HLE16 predicts that ordered In0.5Al0.5N (Pmn21, #31) (-1.6% [010] uniaxial strain) has a theoretical smallest direct gap of 1.876 eV. Experiment gives In0.5Al0.5N (alloy, wurtzite, P63mc) an optical gap of 2.56 eV (film, sputtered on sapphire, degenerate n-type 10^20-10^21 cm-3, Burstein-Moss shifted). HSE06 predicts that YSc5N6 (Pmmm, #47) has a theoretical smallest direct gap of 0.944 eV. vdW-DF2 gives BaCsCO3F (P-6m2, #187) (keeping the CsSrCO3F lattice) a theoretical smallest direct gap of 4.006 eV. r2SCAN+rVV10 gives CdSnTe2 (P3m1, #156) a theoretical smallest direct gap of 0.274 eV.